Calculated properties

r²SCAN run on NiGaSi (F4̄3m) finished: formation energy = -0.35 eV per atom
r²SCAN run on ZrPdSb (Pnma) finished: formation energy = -0.80 eV per atom